DFT results

r²SCAN gives Sr2Pd6GaAs (space group R-3m) an optical absorption per unit volume of a small spherical particle in water between 400 and 700 nm of 20 μm²/μm³ and an optical absorption per unit volume of a small spherical particle in water between 700 and 1350 nm of 5.6 μm²/μm³. r²SCAN+rVV10 gives Bi3ZnBa (space group Pmn2_1) an optical absorption per unit volume of a small spherical particle in water between 400 and 700 nm of 17 μm²/μm³ and an optical absorption per unit volume of a small spherical particle in water between 700 and 1350 nm of 5.1 μm²/μm³.